First-principles data

With r²SCAN, we obtain for Y2Sc5AlN8 in P4/mmm a mh* (harmonic average over directions) of 0.368 m_0, a modulus of rigidity (Hill average) of 147.9 GPa, a Young's modulus (Voigt–Reuss–Hill average) of 355.9 GPa, an elastic constant C11 of 366.2 GPa and an elastic constant C12 of 99.57 GPa. Calculations on Mg3CdS4 in P-43m with DFT-LDA yield a mh* (harmonic average over directions) of 0.560 m_0. Calculations on Sc2InN3 in P-3m1 with GGA-PBEsol yield a mh* (harmonic average over directions) of 0.394 m_0. Calculations on zinc germanium nitride (ZnGeN2) in R-3m ((10-10) biaxial strain, ε∥ = +1.5%, ε⊥ = 0) with r²SCAN (remark: doubtful) yield a mh* (harmonic average over directions) of 0.644 m_0. Calculations on YSc3In2N6 in Cm (-2.25% [100] uniaxial strain, lateral dimensions fixed) with GGA-PBE (remark: doubtful) yield a mh* (harmonic average over directions) of 0.591 m_0. With DFT-LDA, we obtain for MgZnHf2O6 in R3 (remark: doubtful) a mh* (harmonic average over directions) of 2.255 m_0. With GGA-PBEsol, we obtain for SnHgZnTe3 in Cm a mh* (harmonic average over directions) of 0.467 m_0. Calculations on La2ScInO6 in P21/c with GGA-PBEsol yield a mh* (harmonic average over directions) of 1.154 m_0. With LAK, we obtain for InGaPAs in P-4m2 (biaxially strained by +1.5% in the (001) plane) a mh* (harmonic average over directions) of 0.152 m_0, an E_strain of 3.573 meV/atom and an avg. in-plane stress (+ = tension) of 1.659 GPa. With GGA-PBEsol, we obtain for WO3 in Pm-3m (remark: doubtful) a mh* (harmonic average over directions) of 1.700 m_0. Calculations on Rb3Ca2Cl7 in I4/mmm with r2SCAN+rVV10 yield a mh* (harmonic average over directions) of 2.127 m_0. Calculations on PbAl2ZrO6 in R32 (on the lattice of BaAl2ZrO6) with GGA-PBEsol yield a mh* (harmonic average over directions) of 1.338 m_0. With GGA-PBEsol, we obtain for Sc2InGaAl2N6 in P1 a mh* (harmonic average over directions) of 0.626 m_0 and an energy measured from that of the C2 ordering with an unlike-pair fraction of 71% of -4.770 meV/atom. With PBEsol+D3, we obtain for Sr3Si2Sb4 in C2/c a mh* (harmonic average over directions) of 0.285 m_0. Calculations on Pd3Nb2Te8 in Pbam with r²SCAN (remark: doubtful: the gap is so narrow that the bands may be inverted) yield a mh* (harmonic average over directions) of 0.566 m_0. Calculations on TiSi2O6 in C2 ((100) biaxial strain, ε∥ = +1%, ε⊥ = 0) with GGA-PBEsol yield a mh* (harmonic average over directions) of 2.648 m_0, an E_strain of 0.052 meV/atom and an avg. in-plane stress (+ = tension) of 0.440 GPa.